compound  space group  system  functional  remark  electron affinity (EA) [eV]  expt.
CdInAlO$_{4}$  R3m  (11$\bar{2}$0) face, t$_{film}$ = 5.0 Å  HSE06  -  4.32  -
InBiGaAlSb$_{4}$  I$\bar{4}$  (100) face, t$_{film}$ = 15.9 Å  PBEsol  doubtful: the cell's symmetry or starting geometry may have kept it from a lower structure  4.49  -
Cd$_{3}$Se$_{2}$S  Cmc2$_{1}$  (010) face, t$_{film}$ = 11.0 Å  revTPSS  -  4.38  -
lithium aluminium hydride  P$\bar{4}$3m  (110) face, t$_{film}$ = 14.2 Å  r2SCAN  -  3.15  -
GaAl$_{3}$PSb$_{3}$  Cm  (010) face, t$_{film}$ = 4.2 Å  PBEsol  -  3.79  -
BiSbSeTe2  C2/m  sheet, 2 layers  HSE06@PBE  -  4.30  -
LuTlAsCl  R3m  sheet, N = 2 layers  PBEsol+D3(BJ)  doubtful  4.12  -
SnGeTe$_{2}$  Cm  (010) face, t$_{film}$ = 6.4 Å  PBEsol  -  4.26  -
2H-SiC  P63mc  (10-10) surface, 5.3 Å film, hydrogen-capped  LDA  -  1.98  -
rock-salt MgSe  Fm-3m  (001) surface, 10.9 Å film  HSE06@PBE  -  2.99  -
Bi$_{3}$SbTe$_{6}$  Pm  sheet, N = 2 layers  HSE06@PBE  -  4.19  -
BiSbSe$_{2}$Te  -  sheet  PBEsol  -  4.75  -
boron nitride  Fmm2  sheet, 1 ML  revPBE  -  1.06  BN (cubic, F-43m): electron affinity = -0.3 eV
wurtzite cadmium oxide  P6$_{3}$mc  (11$\bar{2}$0) face, t$_{film}$ = 7.3 Å  HSEsol  -  4.99  -
zinc-blende InP  F-43m  (110) surface, 12.6 Å film  HSE06@PBE  -  3.96  electron affinity = 4.38 eV (single crystal, (110) face, photoelectric threshold minus gap)
Mg$_{4}$SiGe  R$\bar{3}$m  (11$\bar{2}$0) face, t$_{film}$ = 9.0 Å  PBEsol  -  3.45  -